Within PBEsol, Sc2AlGaN4 (Pm) (superlattice with 3/3 periodicity) is found to have a mean distance from Al to its 4 nearest neighbours of 1.921 Å and a mean distance from Ga to its 4 nearest neighbours of 1.961 Å.

Al2TeSSe (Cc) was studied in HSE06, where its mean distance from Al to its 4 nearest neighbours equals 2.445 Å.